Computed values

An N atom (bonded to 2 C and Al; one of 3 alike) of intact adsorbed Al(NMe2)3 on Ru(0001) with one hcp-bound O atom per four top-layer Ru atoms (2×2 periodicity) (surface coverage 0.99 nm⁻²) was studied in PBEsol ΔSCF on r2SCAN+rVV10 geometries (remark: its lab check passed, but had no case like this), where its N 1s binding energy (referenced to the Fermi level, calibrated to one measured line) equals 397.81 eV.
Within HSE06 ΔSCF on r2SCAN+rVV10 geometries, an N atom (in C6H18N3Ti; bonded to 2 C and Ti, and to Zn of the surface; one of 2 alike) of reacted Ti(NMe2)4 (split into C6H18N3Ti (on O and Zn) and C2H6N (on Ga)) on pristine surface of amorphous InGaZnO4 (surface coverage 0.86 nm⁻²) (remark: its lab check passed, but had no case like this; one small patch, and a learned potential made the glass; other products may be lower) is found to have a N 1s core-electron binding energy (CEBE) from the adsorbate-free substrate's vacuum level on a scale anchored to one measured line of 404.85 eV.
Within r2SCAN ΔSCF on r2SCAN+rVV10 geometries, a surface N atom (bonded to 3 Al, and to Al of the adsorbate; 0.2 Å above the adsorbate-free surface's top heavy atom; one of 2 alike) beside reacted AlMe2Cl (split into CH3AlCl (on Al and N) and CH3 (on Al)) on bare AlN (10-10) substrate (surface coverage 1.08 nm⁻²) (remark: its lab check passed, but had no case like this; other products may be lower) is found to have a N 1s core-electron binding energy (CEBE) from the adsorbate-free substrate's vacuum level on a scale anchored to one measured line of 401.28 eV, a N 1s chemical shift referenced to the substrate's own N 1s line of 0.18 eV, a N 1s CLS in the initial-state approximation, relative to the substrate peak of 0.22 eV and a core-hole screening contribution to the N 1s BE shift relative to the substrate signal of -0.04 eV.
Within RPBE ΔSCF on r2SCAN+rVV10 geometries, an N atom (bonded to 2 C and Si) of gaseous (diethylamino)trimethylsilane (SiMe3(NEt2)) (isolated gas-phase molecule) is found to have an E_B(N 1s) (E_vac = 0, calibrated to one experimental line) of 403.33 eV and a nitrogen 1s core-electron binding energy shift (ΔCEBE) from N bonded to 3 H in gaseous NH3 of -2.19 eV.